Simulation summary

We ran DFT (r2SCAN) on cubic Cs1 F6 Rb1 Zr1 (space group F-43m) and found that its volume is 23.8 Å³/atom.
When orthorhombic Ce2 Mn1 N3 (space group Immm) is calculated with DFT (r2SCAN), the density is 7.60 g/cm³, the energy above competing phases is -108 meV/atom, the cohesive energy is 5.74 eV/atom and the states at Fermi level is 0.70 per eV per atom.
When monoclinic C1 Mn2 P2 Sr2 (space group C2/m) is calculated with DFT (r2SCAN), the largest atomic moment is 3.57 μB, the magnetisation is 0.00 T, the size of the spin polarisation at Fermi level is 0.0 % and the lead of parallel spins over the best other order is -437 meV per magnetic atom.
Experimentally, Na2S2 (P-62m) has a density of 2.01 g/cm³ (α, Na2O2 type). When α-Na2S2 is calculated with DFT (r2SCAN), the density is 2.05 g/cm³, the energy above competing phases is -13 meV/atom and the cohesive energy is 3.02 eV/atom.